DFT results

According to r2SCAN with HSE06 band edges + a polaron self-interaction correction, Bi on Si's site in Si2ON2 (Cmc21) (remark: a charge may not be stable; such peaks were too low in GaN; this method missed its lab check on levels) has a PL band maximum ħω_max for radiative capture of a CBM electron in charge state 0 of 2.75 eV.
According to r2SCAN with HSE06 band edges, a substitutional Ti impurity at the Ca site in fluorite CaF2 (remark: such peaks were too low in GaN; this method missed its lab check on levels) has a PL band maximum ħω_max for radiative capture of a CBM electron in charge state +2 of 3.74 eV.
At the r2SCAN with HSE06 band edges level, a substitutional Cu impurity at the Ba site in tetragonal BaTiO3 (remark: the perfect host is probably unstable at 0 K; such peaks were too low in GaN; this method missed its lab check on levels) shows a PL band maximum ħω_max for radiative capture of a CBM electron in charge state +1 of 0.90 eV.
At the r2SCAN with HSE06 band edges level, As on Si's site in α-Si3N4 (P31c) (on the 6c site with 4 N neighbours at a mean 1.74 Å) (remark: such peaks were too low in GaN; this method missed its lab check on levels) shows a PL band maximum ħω_max for radiative capture of a CBM electron in charge state 0 of 1.11 eV.
At the r2SCAN with HSE06 band edges level, Co on Mg's site in MgAl2O4 spinel (Fd-3m) (remark: such peaks were too low in GaN; this method missed its lab check on levels) shows a PL band maximum ħω_max for radiative capture of a CBM electron in charge state +1 of 3.77 eV.
At the r2SCAN with HSE06 band edges level, a substitutional Co impurity at the Si site in zinc-blende SiC (remark: such peaks were too low in GaN; this method missed its lab check on levels) shows a PL peak position for radiative hole capture by the 0 charge state of 1.13 eV.
At the r2SCAN with HSE06 band edges level, a substitutional Cr impurity at the Te site in paratellurite (TeO2) (remark: such peaks were too low in GaN; this method missed its lab check on levels) shows a PL band maximum ħω_max for radiative capture of a CBM electron in charge state 0 of 1.15 eV.
At the r2SCAN with HSE06 band edges level, interstitial Ni in m-HfO2 (remark: a lower state may be missing; such peaks were too low in GaN) shows a PL band maximum ħω_max for radiative capture of a CBM electron in charge state +2 of 1.82 eV.
At the r2SCAN with HSE06 band edges level, Ba on In's site in ZnInGaO4 (R3m) (remark: such peaks were too low in GaN; this method missed its lab check on levels) shows a PL band maximum ħω_max for radiative capture of a CBM electron in charge state 0 of 1.53 eV.
At the r2SCAN with HSE06 band edges level, interstitial As in B4C (No. 8) (remark: a lower state may be missing; such peaks were too low in GaN) shows a PL band maximum ħω_max for radiative capture of a CBM electron in charge state 0 of 1.09 eV.
According to r2SCAN with HSE06 band edges, a substitutional C impurity at the B site in cubic BN (remark: a charge may not be stable; such peaks were too low in GaN; this method missed its lab check on levels) has a PL peak position for radiative hole capture by the 0 charge state of 3.29 eV.
At the r2SCAN with HSE06 band edges level, interstitial As in B-Ta2O5 (No. 15) (remark: a lower state may be missing; such peaks were too low in GaN) shows a PL peak position for radiative hole capture by the -1 charge state of 2.68 eV.
At the r2SCAN with HSE06 band edges level, a substitutional Sb impurity at the Al site in aluminum nitride (AlN) (remark: an unsure finite-size correction; a charge may not be stable; such peaks were too low in GaN) shows a PL peak position for radiative hole capture by the +1 charge state of 2.27 eV.
According to r2SCAN with HSE06 band edges, interstitial Mo in gallium aluminum nitride (GaAl7N8) (No. 8) (alloy with ordered site occupancies) (remark: a lower state may be missing; an unsure finite-size correction; such peaks were too low in GaN) has a PL peak position for radiative hole capture by the +1 charge state of 2.12 eV.
At the r2SCAN+rVV10 with HSE06 band edges level, a substitutional Pt impurity at the W site in 2H-WSe2 (No. 194) (remark: such peaks were too low in GaN) shows a PL peak position for radiative hole capture by the -1 charge state of 0.71 eV.
At the r2SCAN with HSE06 band edges level, interstitial Cu in MgO (Fm-3m) (remark: a lower state may be missing; such peaks were too low in GaN) shows a PL band maximum ħω_max for radiative capture of a CBM electron in charge state +2 of 4.19 eV.
At the r2SCAN with HSE06 band edges + a polaron self-interaction correction level, a substitutional Se impurity at the O site in cubic Y2O3 (remark: a charge may not be stable; such peaks were too low in GaN) shows a PL band maximum ħω_max for radiative capture of a CBM electron in charge state +1 of 2.51 eV.
At the r2SCAN with HSE06 band edges level, interstitial P in hafnium zirconium oxide (HfZrO4) (No. 65) (remark: a lower state may be missing; a charge may not be stable; such peaks were too low in GaN) shows a PL peak position for radiative hole capture by the -4 charge state of 3.94 eV.
According to r2SCAN with HSE06 band edges, a substitutional Fe impurity at the Al site in alpha-Al2O3 (remark: such peaks were too low in GaN; this method missed its lab check on levels) has a PL peak position for radiative hole capture by the -1 charge state of 3.50 eV.
According to r2SCAN with HSE06 band edges, a substitutional Mn impurity at the Cu site in cuprite Cu2O (remark: such peaks were too low in GaN; this method missed its lab check on levels) has a PL peak position for radiative hole capture by the 0 charge state of 1.32 eV.
According to r2SCAN with HSE06 band edges, Ni on Al's site in YAl3N4 (Cm) (an ordered alloy, on the 2a site with 4 N neighbours at a mean 1.96 Å) (remark: such peaks were too low in GaN; this method missed its lab check on levels) has a PL band maximum ħω_max for radiative capture of a CBM electron in charge state 0 of 1.46 eV.
According to r2SCAN+rVV10 with HSE06 band edges, a substitutional Hf impurity at the Ge site in cristobalite-like GeSe2 (No. 122) (remark: such peaks were too low in GaN) has a PL peak position for radiative hole capture by the -2 charge state of 1.11 eV.
According to r2SCAN with HSE06 band edges, substitutional I in Si (remark: such peaks were too low in GaN) has a PL band maximum ħω_max for radiative capture of a CBM electron in charge state +2 of 0.71 eV.
According to r2SCAN with HSE06 band edges, interstitial B in gallium arsenide (GaAs) (remark: a lower state may be missing; a charge may not be stable; such peaks were too low in GaN) has a PL peak position for radiative hole capture by the 0 charge state of 0.44 eV.
According to r2SCAN with HSE06 band edges + a polaron self-interaction correction, a substitutional Zr impurity at the Ge site in hexagonal GeO2 (remark: such peaks were too low in GaN) has a PL band maximum ħω_max for radiative capture of a CBM electron in charge state +1 of 2.50 eV.
At the r2SCAN with HSE06 band edges level, interstitial B in zinc selenide (ZnSe) (remark: a lower state may be missing; such peaks were too low in GaN) shows a PL peak position for radiative hole capture by the 0 charge state of 0.87 eV.
According to r2SCAN with HSE06 band edges, Sn on Al's site in Al7BN8 (Cm) (an ordered alloy, on the 4b site with 4 N neighbours at a mean 1.90 Å) (remark: a charge may not be stable; such peaks were too low in GaN; this method missed its lab check on levels) has a PL peak position for radiative hole capture by the 0 charge state of 2.59 eV.
At the r2SCAN with HSE06 band edges level, a substitutional O impurity at the P site in gallium phosphide (GaP) (remark: such peaks were too low in GaN; this method missed its lab check on levels) shows a PL peak position for radiative hole capture by the 0 charge state of 0.98 eV.
According to r2SCAN with HSE06 band edges, a substitutional Nb impurity at the In site in indium aluminum nitride (InAl7N8) (No. 8) (alloy with ordered site occupancies) (remark: such peaks were too low in GaN) has a PL peak position for radiative hole capture by the +1 charge state of 2.21 eV.
According to r2SCAN with HSE06 band edges, a substitutional W impurity at the Zr site in polar orthorhombic ZrO2 (remark: such peaks were too low in GaN) has a PL peak position for radiative hole capture by the +1 charge state of 2.29 eV.
At the r2SCAN with HSE06 band edges + a polaron self-interaction correction level, Cl on O's site in tetragonal PbTiO3 (P4mm) (on the 1b site with 1 Ti neighbours at a mean 1.76 Å) (remark: such peaks were too low in GaN; this method missed its lab check on levels) shows a PL peak position for radiative hole capture by the 0 charge state of 1.89 eV.
At the r2SCAN with HSE06 band edges level, a substitutional W impurity at the B site in c-BAs (remark: such peaks were too low in GaN) shows a PL peak position for radiative hole capture by the -1 charge state of 1.07 eV.